Calculated properties

At the r²SCAN level, Cd2ZnI6 (P2_1/c, monoclinic) shows a rigidity modulus of 6 GPa and a Young modulus of 14 GPa. At the a photodiode's simulation (drift-diffusion, with HSE06's gap and AMSET on r²SCAN's bands) level, MgSnN2 (Cmmm, orthorhombic) (wavelength: 470, thickness: 500, diameter: 20, bias: 1.2, gap: HSE06, bands: semilocal) shows a photodiode f_3dB of 46.86 GHz, a QE at 470 nm of 97 %, a bandwidth-efficiency product of 45.37 GHz and a photocurrent density at saturation of 9062.3 A/cm². According to Boltzmann equation in PET-MAD, on a structure that the potential relaxed and DFT didn't, Hf4Zr6Rh9AuGe2Bi8 (P-4) (temperature: 300) has a four-phonon scattering rate normalized to the total rate for heat-carrying phonons at 300 K (BTE with MLP force constants) of 2.6 %, a MFP below which phonons contribute 50% of κ_lat at 300 K (ML potential, BTE) of 75.3 nm, a 300 K lattice thermal conductivity (LTC) along a from the Peierls–Boltzmann equation using a machine-learned potential of 4.31 W/m·K, a lattice thermal conductivity along the b axis at 300 K from the Boltzmann transport equation with a machine-learning potential of 4.31 W/m·K and a lattice thermal conductivity along [001] at 300 K obtained by solving the BTE with MLIP force constants of 5.36 W/m·K. According to GGA-PBEsol, HfTaN (P4/nmm, tetragonal) has a rigidity modulus of 105 GPa and a Young modulus of 275 GPa.